Computed values

Within DLPNO-CCSD(T)/CBS//B3LYP-D4 plus ωB97M-V/SMD solvation, the aqueous cleavage of the B-O bond of [B(OH)2F-OSiH3]⁻ (a cluster model of borosilicate glass) by water (3 further explicit waters, in pure water, dissociative path) (remark: this method missed its lab check) is found to have a ΔGRC relative to isolated reactants (T = 25 °C) of 11.4 kJ/mol, a Gibbs energy of the first transition state relative to the separated reactants (B-O breaks, 25 °C) of 67.9 kJ/mol, a Gibbs free energy of the intermediate (bond cleaved, nothing in its place) relative to the separated reactants at 25 °C of 41.2 kJ/mol, a G_rel(TS2) at 25 °C (B–O bond making, isolated reactants = 0) of 65.3 kJ/mol and a ΔG(separated reactants → product complex) at 25 °C of 19.4 kJ/mol.
Ge-O bond breaking by H2O in the water-solvated Ge(OGeH3)(OH)2-OGeH3 cluster model of GeO2 (model with 3 extra explicit waters, reacting associatively in pure water) was studied in ωB97M-V/C-PCM//B3LYP-D4 (remark: this method missed its lab check), where its ΔGRC relative to isolated reactants (T = 25 °C) equals 16.6 kJ/mol, its free energy of intermediate 1 (adduct) at 25 °C with respect to the separated reactants equals 32.2 kJ/mol, its ΔG of the second intermediate vs. separated reactants (adduct, 25 °C) equals 67.5 kJ/mol, its ΔG(INT3, adduct) vs. separated reactants at 25 °C equals 31.1 kJ/mol, its ΔG(TS4) vs. separated reactants (Ge–O cleavage, 25 °C) equals 36.1 kJ/mol and its ΔG(separated reactants → product complex) at 25 °C equals 17.9 kJ/mol.
HF2⁻ attack on a Si(OH)3-NHSi(CH3)3 cluster representing SiCN with Si–N bond rupture in aqueous medium (associative pathway, 3 additional explicit waters, etchant concentration 1 mol/L) was studied in ωB97M-V/C-PCM//B3LYP-D4 (remark: this method missed its lab check), where its ΔGRC relative to isolated reactants (T = 25 °C) equals 24.2 kJ/mol, its G(TS1) − G(separated reactants) for Si–F formation at 25 °C equals 55.6 kJ/mol, its G_rel of the intermediate (adduct, 25 °C, separated reactants as reference) equals 7.4 kJ/mol, its free energy of the second transition state (Si–N bond breaking) relative to the isolated reactants at 25 °C equals 16.9 kJ/mol and its ΔG(separated reactants → product complex) at 25 °C equals -13.9 kJ/mol.
the aqueous cleavage of the Si-O bond of Si(OH)3-OAl(OH)3⁻ (a cluster model of a silicate of Al) by F⁻ (associative pathway, 3 additional explicit waters, etchant concentration 1 mol/L) was studied in r²SCAN-D4/SMD//B3LYP-D4 (remark: this method missed its lab check; continuum solvation is poor at so high a charge; includes the metal's uptake of water; the metal may hold too few waters; forms with a further bridge, which can be much lower, were left out), where its ΔGRC relative to isolated reactants (T = 25 °C) equals 5.8 kJ/mol, its G(TS1) − G(separated reactants) for Si–F formation at 25 °C equals 55.3 kJ/mol, its G_rel of the intermediate (adduct, 25 °C, separated reactants as reference) equals 52.0 kJ/mol, its ΔG_TS2 (Si-O breaking + 2 H transfers, T = 25 °C, relative to the free reactants) equals 86.1 kJ/mol and its ΔG(separated reactants → product complex) at 25 °C equals 41.3 kJ/mol.
ethylenediamine-assisted hydrolysis of the Si–N bond in the silicon nitride cluster model Si(NH2)2F-NHSiH3 in aqueous solution (associative pathway, 3 additional explicit waters, etchant concentration 1 mol/L) was studied in ωB97M-V/SMD//B3LYP-D4 (remark: this method missed its lab check), where its ΔGRC relative to isolated reactants (T = 25 °C) equals 21.1 kJ/mol, its G(TS1) − G(separated reactants) for Si–O formation at 25 °C equals 45.1 kJ/mol, its free energy of intermediate 1 (adduct) at 25 °C with respect to the separated reactants equals 31.1 kJ/mol, its relative Gibbs energy of TS2 (hydrogen transfer, 25 °C, separated reactants as zero) equals 36.5 kJ/mol, its ΔG of the second intermediate vs. separated reactants (adduct, 25 °C) equals 17.0 kJ/mol and its free energy of the third activated complex (H transfer) relative to the sum of the individual reactant free energies at 25 °C equals 30.9 kJ/mol.
Within ωB97M-V/SMD//B3LYP-D4, oxidation by aqueous peracetic acid (PAA) of the Ge–Ge bond in germanium modeled as a Ge(GeH3)2F–GeH3 cluster (extra explicit H2O: 3, etchant: 1 mol/L, mechanism: one-step oxidation) (remark: this method missed its lab check) is found to have a ΔGRC relative to isolated reactants (T = 25 °C) of 17.8 kJ/mol and a ΔG(separated reactants → product complex) at 25 °C of -358.3 kJ/mol.
Within LC-ωPBE-D3(BJ)/SMD//B3LYP-D4, the cleavage of the Ga–As bond by HCl in water for the GaCl2(H2O)-AsH2 cluster model of GaAs (explicit solvation by 3 extra waters, 1 molar etchant in preassociated form, bond from metal to entering group formed first) (remark: this method missed its lab check; includes the metal's uptake of water; the metal may hold too few waters) is found to have a ΔGRC relative to isolated reactants (T = 25 °C) of 2.5 kJ/mol, a G(TS1) − G(separated reactants) for Ga–Cl formation at 25 °C of 46.4 kJ/mol, a free energy of intermediate 1 (bond not yet cleaved, new ligand other than water bound to the metal) at 25 °C with respect to the separated reactants of -22.3 kJ/mol, a relative Gibbs energy of TS2 (hydrogen transfer, 25 °C, separated reactants as zero) of 16.0 kJ/mol, a Gibbs free energy of the second intermediate (bond intact, new non-water ligand on the metal) relative to the separated reactants at 25 °C of -19.0 kJ/mol and a ΔG(separated reactants → product complex) at 25 °C of -31.7 kJ/mol.
HF2⁻ attack on Si(OSiH3)3–H (molecular model of native silicon oxide) in water with rupture of the Si–H bond (associative pathway, 3 additional explicit waters, etchant concentration 1 mol/L) was studied in PBE0-D3(BJ)/SMD//B3LYP-D4 (remark: this method missed its lab check), where its ΔGRC relative to isolated reactants (T = 25 °C) equals 36.9 kJ/mol, its Gibbs energy of the first transition state relative to the separated reactants (Si-F forms and Si-O forms, 25 °C) equals 94.8 kJ/mol, its free energy of intermediate 1 (adduct) at 25 °C with respect to the separated reactants equals 81.2 kJ/mol, its ΔG of the second intermediate vs. separated reactants (adduct, 25 °C) equals 41.9 kJ/mol, its Gibbs energy of the third transition state relative to the separated reactants (Si-H breaks and H transfer, 25 °C) equals 84.0 kJ/mol and its ΔG(separated reactants → product complex) at 25 °C equals -61.6 kJ/mol.
Within ωB97M-V/SMD//B3LYP-D4, attack by H2O2, with retention of its O–O bond, that ruptures the Si–O bond of a Si(OH)3-OSi(OH)3 cluster representing SiO2 in aqueous medium (associative pathway, 3 additional explicit waters, etchant concentration 1 mol/L) (remark: this method missed its lab check) is found to have a ΔGRC relative to isolated reactants (T = 25 °C) of 10.4 kJ/mol, a ΔG‡(TS1) vs. separated reactants (Si–O formation + H transfer, 25 °C) of 74.7 kJ/mol, a free energy of intermediate 1 (adduct) at 25 °C with respect to the separated reactants of 69.2 kJ/mol, a relative Gibbs energy of TS2 (hydrogen transfer, 25 °C, separated reactants as zero) of 75.2 kJ/mol, a ΔG of the second intermediate vs. separated reactants (adduct, 25 °C) of 75.0 kJ/mol and a TS3 free energy vs. free reactants (Si-O bond rupture, 25 °C) of 75.2 kJ/mol.
Within LC-ωPBE-D3(BJ)/SMD//B3LYP-D4, the aqueous cleavage of the Hf-O bond of Hf(OH)3-OHf(OH)3 (a cluster model of HfO2) by HF2⁻ (no further explicit waters, etchant at 1 mol/L, a path on which the metal first binds the new group) (remark: this method missed its lab check; includes the metal's uptake of water; the metal may hold too few waters; with so few waters the separated reactants lie too high, so the etchant seems too reactive; forms with a further bridge, which can be much lower, were left out) is found to have a ΔGRC relative to isolated reactants (T = 25 °C) of 11.6 kJ/mol, a free energy of intermediate 1 (bond not yet cleaved, new ligand other than water bound to the metal) at 25 °C with respect to the separated reactants of -49.8 kJ/mol, a G_rel(TS2) at 25 °C (Hf–F bond making, isolated reactants = 0) of -25.2 kJ/mol, a Gibbs free energy of the second intermediate (bond intact, new non-water ligand on the metal) relative to the separated reactants at 25 °C of -100.0 kJ/mol, a free energy of the third activated complex (H transfer) relative to the sum of the individual reactant free energies at 25 °C of -38.6 kJ/mol and a ΔG(TS4) vs. separated reactants (Hf–O cleavage, 25 °C) of -53.2 kJ/mol.
Within r²SCAN-D4/SMD//B3LYP-D4, the aqueous cleavage of the Si-Si bond of SiH3-SiH3 (a cluster model of silicon) by water (helped by H3PO4) (3 additional explicit water molecules, 1 M etchant, direct pathway without adduct formation) (remark: this method missed its lab check) is found to have a ΔGRC relative to isolated reactants (T = 25 °C) of 27.3 kJ/mol, a ΔG‡ relative to separated reactants at 25 °C (TS1: Si–O forming, Si–Si breaking, H transfer) of 138.4 kJ/mol, a Gibbs energy with respect to the infinitely separated reactants of the intermediate with the bond cleaved and a new group attached to the centre at 25 °C of 118.2 kJ/mol, a ΔG‡ of TS2 (3 H transfers) measured from the separated reactants at 25 °C of 128.8 kJ/mol and a ΔG(separated reactants → product complex) at 25 °C of -42.6 kJ/mol.
Within ωB97M-V/C-PCM//B3LYP-D4, the aqueous cleavage of the Si-Ge bond of Si(OH)3-GeH3 (a cluster model of SiGe) by HF2⁻ (3 further explicit waters, etchant at 1 mol/L, associative path) (remark: this method missed its lab check) is found to have a ΔGRC relative to isolated reactants (T = 25 °C) of 6.9 kJ/mol, a ΔG‡(TS1) vs. separated reactants (Si–F formation + H transfer, 25 °C) of 43.0 kJ/mol, a free energy of intermediate 1 (adduct) at 25 °C with respect to the separated reactants of 21.7 kJ/mol, a free-energy change from the separated reactants to the second transition state (Si–Ge bond scission accompanied by hydrogen transfer) at 25 °C of 36.1 kJ/mol, a Gibbs free energy of the second intermediate (bond cleaved, new group on the central atom) relative to the separated reactants at 25 °C of 15.2 kJ/mol and a ΔG(separated reactants → product complex) at 25 °C of -102.1 kJ/mol.
Within ωB97M-V/C-PCM//B3LYP-D4, HF2⁻ attack on a Si(SiH3)2(OH)-GeH3 cluster representing SiGe with Si–Ge bond rupture in aqueous medium (associative pathway, 3 additional explicit waters, etchant concentration 1 mol/L) (remark: this method missed its lab check) is found to have a ΔGRC relative to isolated reactants (T = 25 °C) of 25.2 kJ/mol, a ΔG_TS1 vs. isolated reactants (Si–F bond making plus 2 H transfers, T = 25 °C) of 47.3 kJ/mol, a free energy of intermediate 1 (adduct) at 25 °C with respect to the separated reactants of 34.5 kJ/mol, a Gibbs free energy of the second intermediate (bond cleaved, new group on the central atom) relative to the separated reactants at 25 °C of 41.0 kJ/mol and a ΔG(separated reactants → product complex) at 25 °C of -72.4 kJ/mol.
the aqueous cleavage of the Si-F bond of Si(OSiH3)(OH)2-F (a cluster model of fluorinated SiO2) by acid hydrolysis with H3O⁺ (associative pathway, 3 additional explicit waters, etchant concentration 1 mol/L) was studied in LC-ωPBE-D3(BJ)/SMD//B3LYP-D4 (remark: this method missed its lab check; probably too high, as the hydronium must stay beside the bond), where its ΔGRC relative to isolated reactants (T = 25 °C) equals 34.6 kJ/mol, its G(TS1) − G(separated reactants) for Si–O formation at 25 °C equals 71.3 kJ/mol, its free energy of intermediate 1 (adduct) at 25 °C with respect to the separated reactants equals 62.5 kJ/mol, its relative Gibbs energy of TS2 (hydrogen transfer, 25 °C, separated reactants as zero) equals 86.2 kJ/mol, its ΔG of the second intermediate vs. separated reactants (adduct, 25 °C) equals 80.1 kJ/mol and its free energy of the third transition state (Si-F bond breaking with hydrogen transfer) with respect to the isolated reactants at 25 °C equals 103.2 kJ/mol.
Within PBE0-D3(BJ)/SMD//B3LYP-D4, the reaction of OH⁻(aq) with the low-k SiOCH model cluster SiF3-CH3 that cleaves the Si–C bond (associative pathway, 3 additional explicit waters, etchant concentration 1 mol/L) (remark: this method missed its lab check) is found to have a ΔGRC relative to isolated reactants (T = 25 °C) of 32.9 kJ/mol, a ΔG‡(TS1) vs. separated reactants (Si–O formation + H transfer, 25 °C) of 40.7 kJ/mol, a G_rel of the intermediate (adduct, 25 °C, separated reactants as reference) of -36.7 kJ/mol, a Gibbs energy of the second transition state relative to the separated reactants (Si-O forms, Si-C breaks and H transfer, 25 °C) of 98.5 kJ/mol and a ΔG(separated reactants → product complex) at 25 °C of -133.4 kJ/mol.
the aqueous wet-etch step in which two HF together break the In-O bond of the In2O3 model In(OH)2(H2O)-OIn(OH)2(H2O) (explicit solvation by 3 extra waters, 1 molar etchant in preassociated form, bond from metal to entering group formed first) was studied in r²SCAN-D4/SMD//B3LYP-D4 (remark: this method missed its lab check; includes the metal's uptake of water; the metal may hold too few waters; forms with a further bridge, which can be much lower, were left out), where its ΔGRC relative to isolated reactants (T = 25 °C) equals -89.5 kJ/mol, its ΔG‡(TS1) vs. separated reactants (In–F formation + H transfer, 25 °C) equals -72.4 kJ/mol, its Gibbs free energy change from the separated reactants to the bond-intact intermediate bearing a new non-water ligand on the metal center at 25 °C equals -119.3 kJ/mol, its free energy of the second transition state (In–O bond breaking) relative to the isolated reactants at 25 °C equals -81.8 kJ/mol and its ΔG(separated reactants → product complex) at 25 °C equals -96.4 kJ/mol.